DFT results

Ag<sub>6</sub>NbSbSe<sub>6</sub>Te<sub>2</sub> [R3m] was studied in PBEsol, where its enthalpy of mixing ΔH<sub>mix</sub> from the R3m end members Ag<sub>3</sub>NbSe<sub>3</sub>Te and Ag<sub>3</sub>SbSe<sub>3</sub>Te equals -0.903 meV/atom.